First-principles data

compound & case & functional & remark & segregation energy from its most stable site in bulk Mo (negative if bound) (most stable site) [eV] \\
\hline
magnesium-containing Σ = 3 (110) twist boundary in body-centred cubic Mo & 1.19 at/nm² of solute & DFT-PBEsol & the same calculation in r2SCAN missed its lab check; the solute's site lies off the boundary plane & 0.07 \\